First-principles data

N_O with added H near the a-Al₂O₃/a-In₃GaZn₂O₈ interface, 2.4 Å into the amorphous In3GaZn2O8 from interface 1 / HSE06 (remark: one site in one model; includes a wider rearrangement of the stack; its depth differs with its charge; the passivant doesn't stay bonded at the defect; not checked against measurements) / binding energy (positive if bound) relative to interstitial H 5.3 Å into the amorphous In₃GaZn₂O₈, Fermi level at the VBM of amorphous In₃GaZn₂O₈ -1.61 eV / binding energy versus interstitial H 5.3 Å into amorphous In₃GaZn₂O₈, positive if bound, EF at the center of the a-In₃GaZn₂O₈ band gap -1.61 eV